Simulation summary

formula & space group & theory & remark & result \\
\hline
double perovskite MnSr2TeO6 & P21/c & r2SCAN & with a line 95% as strong at 614 cm⁻¹ & frequency of the strongest infrared line 375 cm⁻¹ \\
Zr2KTe4 & R-3m & optB86b-vdW & - & net magnetic moment 0.00 μB per atom \\
Ti2Si & I4/mcm & r2SCAN & - & ratio of the second-greatest to the greatest of the three principal plasma energies 0.64; share of sunlight that a flat surface absorbs 44 %; transmittance of daylight through a film 10 nm thick 24 %; plasmonic quality −ε1/ε2 at 633 nm 0.00; reflectance at 633 nm 54 %; contrast of the reflectance between polarisations at 633 nm 3 points \\
CuCrO4 & P-1 & Boltzmann equation in r²SCAN+U & - & share of the lattice thermal conductivity that is tunnelling between modes at 300 K by the Boltzmann equation in r2SCAN+U 6.26 %; mean width of the phonons, as a share of their frequency, in r2SCAN+U at 300 K 2.3 % \\